Calculated properties

When [Zn(NO3)2(H2O)4] in water (octahedral, singlet, ligand bound by 2 O; ligand, in any protonation state: nitrate) is calculated with B3LYP-D4/C-PCM with no outer waters, the Zn–O(ligand) bond length is 2.159 angstrom, the r_min(Zn–O_water) is 2.102 angstrom and the longest Zn–O(aqua) distance is 2.124 angstrom.